Crystal, Symmetry, Functional, Result, experiment
Ga4P, "P-43m, cubic", GGA-PBEsol, density of states within about 0.2 eV of the Fermi energy 0.367 states/eV per atom, -
Zr5CN4, "C2/m, monoclinic", GGA-PBE, E_form -1.82 eV atom⁻¹, -
NaNO2, Imm2, GW (G0W0 from PBE), calculated band gap Eg 6.54 eV, "optical gap = 3.14 eV (single crystal, 298 K, approximate, optical absorption edge)"
CoPt2Fe, "R-3m, rhombohedral", EAM (force field), bulk modulus B0 217 GPa, -